Computed values

| Compound | Case | Theory | Remark | Result |
|---|---|---|---|---|
| (110) surface of germanium with every outermost atom terminated by a single hydrogen atom | etch step (*Ge)(*GeH)2Ge(NH2) + HCl(g) → (*Ge)(*GeH)GeCl(NH2) + *GeH2 (HCl breaking the Ge-Ge chain bond), simulation cell of 1.36 nm² | rev-vdW-DF2//r2SCAN+rVV10 | not checked against measurements | ΔE (separated reactants → product) 0.80 eV |
| the reaction NH3* + F* → NH2* + HF* on Rh(111) precovered with 11.9 F per nm² | 1.01 nm² cell | RPBE//rev-vdW-DF2 | not checked against measurements; an adsorbed state may be short-lived; the layer rearranges into a higher form than its reference, and a lower one may exist | energy of reaction with all species adsorbed separately -0.13 eV |
| reaction Al(acac)Cl* → Al(acac)* + Cl* on Al-terminated NiAl(100) | acac: acetylacetonate | rev-vdW-DF2 | this method puts whole depositions too far uphill | energy of reaction with all species adsorbed separately 0.44 eV |
| reaction AlH(CH3)2* → Al(CH3)2* + H* on Al-terminated RuAl(100) precovered with 2.5 Me-amd per nm² | 1.61 nm² cell, Me-amd: N,N'-dimethylacetamidinate | rev-vdW-DF2 | this method puts whole depositions too far uphill | energy of reaction with all species adsorbed separately 0.56 eV |
| the reaction SiH3CH3* → SiH2CH3* + H* on Ni-terminated δ-Ni2Si(100) (axes b < a < c) precovered with 2.9 CH2CHCH2 per nm² | 1.05 nm² cell | optB88-vdW//rev-vdW-DF2 | not checked against measurements; the layer rearranges into a higher form than its reference, and a lower one may exist | energy of reaction with all species adsorbed separately -0.05 eV |
| SiICH<sub>3</sub>* decomposition to CH<sub>3</sub>* and SiI* over the Si-terminated (210) facet of HfSi (lattice parameters ordered b < c < a) | - | r2SCAN+rVV10//rev-vdW-DF2 | not checked against measurements | energy of reaction with all species adsorbed separately 0.81 eV |
| amorphous GeSe2 | reaction Ge-Se + HCl → Ge-Cl + H-Se of one molecule with one Ge-Se bond, mean over 3 typical bonds | r2SCAN+rVV10 | this method missed its lab check on reaction energies; a learned potential made the glass | energy change on reaction, starting from the free gas and the gas-free glass (negative when favoured) 0.35 eV |
| amorphous SiO2 of low density | reaction Si-O + H2 → Si-H + H-O of one molecule with one Si-O bond, at one 1.62 Å bond picked for a low transition state, with the attacked Si bonded to 4 O, and the leaving O to 2 Si at an angle of 129° to the bond | r2SCAN+rVV10 | this method missed its lab check on reaction energies; the glass is a bond-switching model | energy change on reaction, starting from the free gas and the gas-free glass (negative when favoured) 1.40 eV |
| a-Hf<sub>2</sub>Si<sub>2</sub>O<sub>5</sub>N<sub>2</sub> | reaction Si-O + H2 → Si-H + H-O of one molecule with one Si-O bond, mean value for 3 representative bonds | r2SCAN+rVV10 | this method missed its lab check on reaction energies; a learned potential made the glass; the search is unsure in glasses with a metal; at some sites the attacked bond doesn't fully break | energy change on reaction, starting from the free gas and the gas-free glass (negative when favoured) 1.61 eV |
| surface reaction AlH<sub>3</sub>Cl* + NiCl* ⟶ AlH<sub>2</sub>Cl* + NiHCl* on the Al-terminated Ni<sub>2</sub>Al<sub>3</sub>(10-11) slab | - | r2SCAN+rVV10//rev-vdW-DF2 | this method puts whole depositions too far uphill | energy of reaction with all species adsorbed separately 0.07 eV |
| the reaction CH3CCH2* → CH2CCH2* + H* on Hf/N-terminated HfN(100) | - | RPBE//rev-vdW-DF2 | not checked against measurements | energy of reaction with all species adsorbed separately -0.12 eV |
| reaction iPr-dad* → CH3CH(CH3)NCHCH* + CH3CH(CH3)N* on Ni/Si-terminated NiSi(010) (axes b < a < c) | iPr-dad: 1,4-diisopropyl-1,4-diazabutadiene | RPBE//rev-vdW-DF2 | not checked against measurements; may include a sideways shift of the top layer, which this method favours | energy of reaction with all species adsorbed separately -0.94 eV |
| amorphous WO3 | reaction W-O + H2O → W-OH + H-O of one molecule with one W-O bond, mean over 3 typical bonds | r2SCAN+rVV10 | this method missed its lab check on reaction energies; a learned potential made the glass; its cells are open ones, with large voids; the search is unsure in glasses with a metal; at some sites the attacked bond doesn't fully break | energy change on reaction, starting from the free gas and the gas-free glass (negative when favoured) -0.04 eV |
| (001)-oriented Si with an otherwise H-saturated 2×1 surface reconstruction | reaction GeCl3* + H* → GeCl2* + HCl(g) (elimination from an adsorbed fragment; the group's Cl leaves with the other site's H) at the two atoms of one dimer (Si-GeCl3 and Si-H), in-plane supercell area of 2.36 nm² | HSE06-D3(BJ)//r2SCAN+rVV10 | not checked against measurements; the path's product lies well above the lowest | energy of reaction including desorption of the gaseous product 3.09 eV; ΔE<sub>r</sub> to the adsorbed state, before desorption 2.71 eV; energy of desorption of the volatile reaction product 0.38 eV |
| Si<sub>0.5</sub>Ge<sub>0.5</sub>(100)(2×1) with two H per dimer (one on each atom) | etch step (*GeH)(*Si)2SiH + F2(g) → (*Si)2SiHF + *GeHF (F2 breaking the Si-Ge dimer bond), Si site, nearest neighbors before the step: H 1.49 Å, Si 2.35 Å, Si 2.36 Å, Ge 2.46 Å, bond broken: 2.46 Å, cell area: 1.22 nm² | r2SCAN+rVV10 | not checked against measurements; one random arrangement of the alloy | ΔE (separated reactants → product) -7.09 eV |
| reaction Mo(N(CH3)2)* + H* → Mo* + HN(CH3)2* on Mo/Si-terminated tetragonal MoSi2(110) | - | r2SCAN+rVV10//rev-vdW-DF2 | this method puts whole depositions too far uphill | energy of reaction with all species adsorbed separately 0.32 eV |